DFT results

| compound | space group | system | functional | remark | result |
|---|---|---|---|---|---|
| clean (111) surface of rhodium | - | F atom (bonded to 2 Rh of the surface) of reacted NF3 (split into N (on Rh) and 3 × F (on Rh)), coverage 1.01 per nm² | r2SCAN+rVV10 | other products may be lower | shortest bond length F-Rh (to the surface) 2.12 Å; longest bond length F-Rh (to the surface) 2.13 Å; height above the adsorbate-free surface's top heavy atom 1.7 Å |
| HfZrO4 | Pc | Al on Zr's site next to a vacancy of O, polar orthorhombic phase, Hf and Zr in alternate (001) planes, charge +2, spin 1/2, on the O site with 2 Hf and 2 Zr at a mean 2.19 Å, about C1 symmetry, nucleus: Zr with 7 O at 2.04 to 2.51 Å, 2.51 Å from the atom with the most spin | r2SCAN on HSE06 geometries | the isotropic part lacks core polarization; in a test radical the isotropic part was over 25% off the all-electron value | axial ⁹¹Zr hyperfine coupling b (A∥ = a + 2b) -0.33 MHz |
| theta-Al2O3 | C2/m | Mg on Al's site, in its lowest form at each charge | DD-r2SCAN | not checked against measurements | transition level above valence band (+1/0) 1.33 eV; pressure coefficient of the transition level's height above the valence band (+1/0) -9 meV/GPa; pressure coefficient of the transition level's depth below the conduction band (+1/0) 54 meV/GPa |
| a 5-atom Rh cluster on Ru(0001), with a quarter layer of O in hcp hollows (2×2) | - | lowest form found, unreacted with the surface | RPBE | the same calculation in r2SCAN+rVV10 missed its lab check; a larger cell may hold a lower, longer shape; rests on an intact structure that is metastable against reacting with the surface; a cluster reacted with the surface in this method | energy to detach one atom as an isolated adatom 0.74 eV |